{"compound": "InGaNAs", "space_group": "Pmm2", "system": "neutral Ga interstitial, 32-atom cell, from the pure elements", "method": "optPBE-vdW", "remark": "doubtful: it includes the strain energy of another functional's geometry", "defect formation energy [eV]": 1.61}
{"compound": "CsCl-type FeAl", "system": "iron-site iridium, 1 in every 16 substituted", "method": "PBEsol+DMFT", "largest lasting moment of a d shell in the paramagnet [μB]": 0.746, "largest instantaneous moment of a d shell [μB]": 1.808}
{"compound": "Zr₂NiP₂(11-20)", "space_group": "No. 194", "system": "7.5 Å slab", "method": "r²SCAN", "work function [eV]": 3.90}
{"compound": "Mg₂Cd₂SeTe₃", "space_group": "No. 25", "system": "neutral missing tellurium atom (site 2 of 2), 32 atoms per supercell, pure elements as reference", "method": "revTPSS", "remark": "doubtful: it includes the strain energy of another functional's geometry", "defect formation energy [eV]": 2.75}
{"compound": "Ca₃MgO₄", "space_group": "No. 47", "system": "magnesium-site zinc, 1 in every 4 substituted", "method": "SevenNet-0 (machine-learned potential)", "substitution energy [eV]": 2.43}
{"compound": "Hf₃TiN₄", "space_group": "No. 123", "system": "neutral titanium-on-hafnium antisite defect (site 2 of 2), 32 atoms per supercell, pure elements as reference", "method": "MACE-MPA-0 (machine-learned potential)", "defect formation energy [eV]": 0.15}
{"compound": "Sc₆ZnTe₂(10-10)", "space_group": "No. 189", "system": "20.0 Å slab", "method": "HSE", "work function [eV]": 3.36}
{"compound": "Hf₃PdNiSi₃", "space_group": "No. 38", "system": "neutral missing hafnium atom (next to 6 Hf, 4 Ni and 5 Si), 48 atoms per supercell", "method": "r²SCAN", "mean outward shift of the defect site's first shell of neighbours [Å]": -0.027, "largest shift of a host atom [Å]": 0.221}